We ran PBEsol on r2SCAN+rVV10 geometries on a freestanding HfO₂ membrane with (101) faces and 8 cation layers, derived from the polar oIII polymorph (Pca2_1) (polar axis [001], adsorbed species: NH₂⁻ (positive face) and H⁺ (negative face), 1 each per 36 Å²) (remark: not checked against measurements) and found that its surface energy (mean of both faces, relative to the crystal and free NH3 at 0 K) is 1.39 J/m², its energy relative to the bulk monoclinic (P21/c) phase and free NH3 at 0 K is 453.8 meV per cation, its energy of the crystal that it was cut from relative to the bulk monoclinic (P21/c) phase is 60.0 meV per cation and its energy change from the bare film (per pair of charges put on the faces, taking up NH3, negative if favorable) is -2.648 eV.

When an unsupported (101) nanosheet comprising 5 cationic layers of t-Hf₀.₅Zr₀.₅O₂ (P42/nmc) (1×2 periodicity, adsorbate-free, plane-by-plane Hf/Zr alternation, hkl relative to a 3.6 × 3.6 × 5.2 Å cell) is calculated with one-shot HSE06 on r2SCAN+rVV10 orbitals and geometries (remark: not checked against measurements), the surface energy (mean of both faces) is 1.14 J/m², the energy relative to the bulk monoclinic (P21/c) phase is 447.2 meV per cation and the energy of the crystal that it was cut from relative to the bulk monoclinic (P21/c) phase is 125.9 meV per cation.

When an unsupported (110) nanosheet comprising 6 cationic layers of t-ZrO₂ (P42/nmc) (Miller indices refer to a 3.6 × 3.6 × 5.2 Å cell, 1 O per 26 Å² cell on each surface replaced by 2 F each) is calculated with PBEsol on r2SCAN+rVV10 geometries (remark: not checked against measurements; it may have no barrier to the lower form; only metastable), the surface energy (mean of both faces, relative to the crystal and free HF and H2O at 0 K) is 0.33 J/m², the energy relative to the bulk monoclinic (P21/c) phase and free HF and H2O at 0 K is 170.2 meV per cation, the energy change from the bare film (per O replaced by 2 F, taking up HF and giving off H2O, negative if favorable) is -2.464 eV and the magnitude of the difference between its faces' vacuum levels is 0.04 eV.

Experimentally, Cu (Fm-3m) has a mean surface energy of 1.725 J/m² (crystal-vapour). When the (557) surface of Cu (Fm-3m) (unreconstructed, vicinal to (111)) is calculated with RPBE on rescaled PBEsol geometries (remark: not checked against measurements), the surface energy is 1.19 J/m².

We ran PBEsol on r2SCAN+rVV10 geometries on a free-standing (100) film of 6 cation layers cut from θ (C2/m) Al2O3 (indexed on a 11.8 × 2.9 × 5.6 Å cell, 2×1 cell, with 2 × (O replaced by 2 F) on each face per 33 Å² cell) (remark: not checked against measurements) and found that its surface energy (mean of both faces, relative to the crystal and free HF and H2O at 0 K) is 0.12 J/m², its energy relative to the bulk α (corundum, R-3c) phase and free HF and H2O at 0 K is 115.7 meV per cation, its energy of the crystal that it was cut from relative to the bulk α (corundum, R-3c) phase is 94.7 meV per cation, its energy change from the bare film (per O replaced by 2 F, taking up HF and giving off H2O, negative if favorable) is -0.616 eV and its magnitude of the difference between its faces' vacuum levels is 0.00 eV.

We ran r2SCAN+rVV10//rev-vdW-DF2 on the (101) surface of Al3Ti (I4/mmm) (outer planes as cut: Al/Ti/Al/Al at depths of 0.0/0.9/1.8/2.6 Å, axes: 3.8 × 3.8 × 8.6 Å) (remark: not checked against measurements) and found that its surface energy (at mid-range chemical potentials) is 2.45 J/m².

When an unsupported (001) slab of rutile TiO₂ (space group P42/mnm) containing 12 cation layers (bare surfaces) is calculated with r2SCAN on r2SCAN+rVV10 geometries (remark: not checked against measurements), the surface energy (mean of both faces) is 1.45 J/m² and the magnitude of the difference between its faces' vacuum levels is 0.01 eV.